silver (111) surface, bare before adsorption, with 10.4 × 10¹⁴ I atoms/cm² adsorbed (0.86 nm² slab cell) was studied in r2SCAN+rVV10 (remark: a rebuilt layer, which a real surface needn't reach; from a provisional projection), where its mean ICOHP of the intact back bonds to Ag before the modification (surface Ag bonded to 1 I of the added atoms) equals -0.61 eV and its mean ICOHP of the intact back bonds to Ag after the modification (surface Ag bonded to 1 I of the added atoms) equals -0.62 eV.